DFT results

[r2SCAN on r2SCAN+rVV10 geometries] free-standing (111) slab of monoclinic (P21/c) HfO2 with 6 cation layers, bare, doped with 2 N for O and 1 O vacancy per 49 Å² cell, dopants in the outermost cation layer (remark: not checked against measurements): N dopant formation energy with NH3 as the source and H2O as the sink = 2.723 eV per N, change in vacuum-level offset upon doping (face nearer the dopants minus far face) = -0.72 eV